Simulation summary

AgCoCu$_4$ [P4mm], (1 1 0) slab, 7.3 Å slab; DFT-PBEsol; DOS near E$_F$ (about ±0.2 eV) 0.631 states/eV per atom; largest atomic spin magnetic moment 1.779 Bohr magnetons
HfSbS4 [C2/m], sheet, 2 layers; rev-vdW-DF2; DOS near E$_F$ (about ±0.2 eV) 0.313 states/eV per atom
Ag4Al5 [I4/mmm], (100) surface, 12.8 Å film; DFT-HSE06; DOS near E$_F$ (about ±0.2 eV) 0.275 states/eV per atom
TiNb4 [C2/m], (100) surface, 6.7 Å film; SG4; DOS near E$_F$ (about ±0.2 eV) 1.294 states/eV per atom
C$_7$Ta$_6$W [C2/m], (0 0 1) slab, 13.9 Å slab; HLE17; DOS near E$_F$ (about ±0.2 eV) 0.343 states/eV per atom
SeV$_2$ [P4/nmm]; LDA+SOC; DOS near E$_F$ (about ±0.2 eV) 0.849 states/eV per atom
Au$_3$InSn [Pmmn]; BLYP; DOS near E$_F$ (about ±0.2 eV) 0.404 states/eV per atom
Ti3Te [Pm-3m], (111) surface, 9.4 Å film; mBEEF; DOS near E$_F$ (about ±0.2 eV) 1.115 states/eV per atom
Nb2Pd [Fmmm], (100) surface, 5.4 Å film; vdW-DF2; DOS near E$_F$ (about ±0.2 eV) 0.845 states/eV per atom
AuMg$_3$Pd$_2$Sc$_3$ [P-62m]; TM; DOS near E$_F$ (about ±0.2 eV) 0.871 states/eV per atom
α′-Ag$_3$In [Pm-3m], (3 1 1) slab, 5.0 Å slab; DFT-r2SCAN (remark: doubtful); DOS near E$_F$ (about ±0.2 eV) 0.269 states/eV per atom
Al$_2$NbPt$_3$ [P4/mmm], (1 1 0) slab, 8.0 Å slab; r2SCAN+SOC; DOS near E$_F$ (about ±0.2 eV) 0.555 states/eV per atom